First-principles data

dysprosium nickel silicide (DyNi2Si) (Pnma) by r²SCAN (remark: 4f moments left out) => net moment 0.00 μB/atom
YCuO<sub>3</sub> (No. 57) by r2SCAN+U => volume 12.1 Å³/atom
PbTi0.25Ge0.75O3/CaSnO3 on NdGaO3(001) by a dielectric-dependent hybrid with spin–orbit coupling => hole barrier from the first layer into the second 1.60 eV, calculated first layer's gap 2.76 eV, calculated second layer's gap 5.32 eV
NbC (100) deposited on CaO (100) by r2SCAN+rVV10 with HSE06 band edges (remark: this method failed a lab check: a barrier's change between two metals on one substrate) => electron barrier 1.75 eV, hole barrier 3.57 eV
ZnTe (110) deposited on FeSe<sub>2</sub> (001), coincidence cell 4 by r2SCAN+rVV10 => work of separation 0.483 J/m², shortest distance across 2.39 Å, interface dipole -0.237 eV
monolayer SnS stacked on monolayer SnSe by r2SCAN+rVV10 with HSE06 band edges => electron barrier from the lower sheet into the upper 0.196 eV
Si (110) grown on AlGaN<sub>2</sub> (100) [wurtzite (11-20)], coincidence cell 2 by r2SCAN+rVV10 with HSE06 band edges => valence offset (film less substrate) 2.62 eV, conduction offset (film less substrate) -0.651 eV
Sr<sub>2</sub>BeSi<sub>2</sub>O<sub>7</sub> (No. 15) by r²SCAN => volume 12.4 Å³/atom
Lu<sub>2</sub>Hf<sub>4</sub>Ga<sub>3</sub>N<sub>3</sub> (No. 63) by r²SCAN => bulk modulus 144 GPa
P63mc Ru7B3(11-20) on Fm-3m RbCl(110) by r2SCAN+rVV10 with HSE06 band edges (remark: this method failed a lab check: a barrier's change between two metals on one substrate) => electron barrier 2.11 eV, hole barrier 4.19 eV
RuO<sub>2</sub> (100) deposited on ScPt<sub>3</sub> (100), coincidence cell 3 by r2SCAN+rVV10 => work of separation 3.17 J/m², shortest distance across 1.93 Å, contact potential 1.30 eV
HfTa gate on a-HfO<sub>2</sub> by r2SCAN with HSE06 band edges (remark: a learned potential made the glass; doubtful) => hole barrier 4.27 eV
BaF<sub>2</sub> (110) deposited on Y<sub>3</sub>TaO<sub>7</sub> (100), coincidence cell 2 by r2SCAN+rVV10 => work of separation 1.22 J/m², shortest distance across 2.20 Å, interface dipole -0.268 eV
P6/mmm YCu5(0001) on F-43m AlSb(111)B, fit 2 by r2SCAN+rVV10 (remark: this method failed a lab check: work of separation) => work of separation 2.22 J/m²
In<sub>0.1875</sub>Ga<sub>0.8125</sub>As<sub>0.1875</sub>Sb<sub>0.8125</sub>/InAlAs (12.5% In) heterojunction, (001) orientation, at the in-plane lattice constant of InP by HSE06 with spin–orbit coupling => electron barrier from the first layer into the second 0.103 eV, hole barrier from the first layer into the second 1.14 eV, calculated first layer's gap 0.438 eV, calculated second layer's gap 1.68 eV
hexagonal Co (0001) deposited on AlSb (110) by r2SCAN+rVV10 => shortest distance across 2.41 Å, interface dipole 0.586 eV
TiO<sub>2</sub> (101) [I4<sub>1</sub>/amd] deposited on HfSe<sub>3</sub> (001) by r2SCAN+rVV10 => work of separation 0.302 J/m², shortest distance across 3.09 Å, interface dipole 0.343 eV
MgBr<sub>2</sub> (0001) deposited on TiO<sub>2</sub> (101) [I4<sub>1</sub>/amd] by r2SCAN+rVV10 => work of separation 0.219 J/m², shortest distance across 3.03 Å, interface dipole -0.130 eV
TiAl (110) deposited on tetragonal GeO<sub>2</sub> (100) by r2SCAN+rVV10 (remark: this method failed a lab check: work of separation) => work of separation 3.76 J/m²
CaO (100) deposited on In<sub>2</sub>O<sub>3</sub> (100) by r2SCAN+rVV10 => shortest distance across 2.01 Å
Ir (001) in contact with BaO (001) by r2SCAN+rVV10 => spacing 2.21 Å
CsK<sub>2</sub>YNb<sub>2</sub>O<sub>8</sub> (No. 164), (0001) surface plane by r²SCAN (remark: may be polar) => surface energy 0.80 J/m2
Ti<sub>3</sub>AlN (No. 221) by r²SCAN => energy of formation -1.03 eV/atom
MgCl<sub>2</sub> (0001) grown on CuSbS<sub>2</sub> (001) by r2SCAN+rVV10 with HSE06 band edges => valence offset (film less substrate) -3.23 eV, conduction offset (film less substrate) 2.13 eV
1L WSSe (S side down) contacted by TiS<sub>2</sub> by r2SCAN+rVV10 with HSE06 band edges (remark: this method failed a lab check: a barrier's change between two contacts, against spectra) => electron barrier 1.71 eV, hole barrier 0.219 eV
CoAl (110) deposited on SrTiO<sub>3</sub> (110) by r2SCAN+rVV10 with HSE06 band edges (remark: this method failed a lab check: a barrier's change between two metals on one substrate) => electron barrier 0.118 eV, hole barrier 3.22 eV
I-42d CuGaSe2(101) on Fm-3m Li2O(111) by r2SCAN+rVV10 with HSE06 band edges => valence offset (film less substrate) 1.50 eV, conduction offset (film less substrate) -3.80 eV
P42/mnm GeO2(100) on Pbcn AlTaO4(001) by r2SCAN+rVV10 with HSE06 band edges => valence offset (film less substrate) 0.496 eV, conduction offset (film less substrate) -0.737 eV
hexagonal Co (10-10) deposited on InF<sub>3</sub> (10-14), coincidence cell 2 by r2SCAN+rVV10 (remark: this method failed a lab check: work of separation) => work of separation 1.61 J/m²
Pmn21 Cu2MgSiS4(010) on P21/m V2O5(001) by r2SCAN+rVV10 with HSE06 band edges => valence offset (film less substrate) 1.74 eV, conduction offset (film less substrate) 2.02 eV
Ag (100) deposited on Mg<sub>3</sub>Sb<sub>2</sub> (10-11) by r2SCAN+rVV10 with HSE06 band edges (remark: this method failed a lab check: a barrier's change between two metals on one substrate) => electron barrier 0.0933 eV, hole barrier 0.424 eV
IrO<sub>2</sub> (101) deposited on BeO (10-10) by r2SCAN+rVV10 => shortest distance across 1.59 Å, interface dipole -0.0348 eV